When RbYVCl6 (P-31c) is calculated with r2SCAN with spin–orbit coupling, the magnetocrystalline anisotropy energy per unit volume is -0.0023 MJ/m³, the E_MCA is -0.0039 meV per magnetic atom and the magnetic polarization J (spin only) is 0.13 T.
We ran DFT-r2SCAN on Ba7Al4Ge9 (Fmm2) and found that its rigidity modulus is 29.3 GPa, its E is 71.1 GPa, its Poisson's ratio ν is 0.21, its D_calc is 4.91 g cm⁻³, its bulk modulus is 41.0 GPa and its AU is 0.04.
We ran DFT-r2SCAN on LaAuGa5 (P4/mmm) and found that its ⟨V_Bader⟩(La) is 21.0 Å³, its ⟨V_Bader⟩(Au) is 24.1 Å³ and its ⟨V_Bader⟩(Ga) is 19.8 Å³.
We ran r2SCAN+rVV10 on ThHTeBr (R3m) and found that its electron effective mass in the ab plane is 1.1 mₑ and its electron m* (∥ c) is 13 mₑ.